Calculated properties

* Ni3Co2Si10 (R-3m), (0001) in-plane biaxial strain of +1.6%: SevenNet-l3i5 (machine-learned potential) energy relative to the unstrained cell 3.895 meV/atom, mean in-plane stress, positive in tension 3.000 GPa
* Ga2SeS, 2D sheet: AM05 (remark: without LO-TO splitting) top optical phonon 339 cm⁻¹